Formula, Space group, Case, Functional, Atomic volume [Å3/atom]
tetragonal Al5GaP6, P-4m2, pressure: 1 GPa, GFN1-xTB (tight binding), 21.3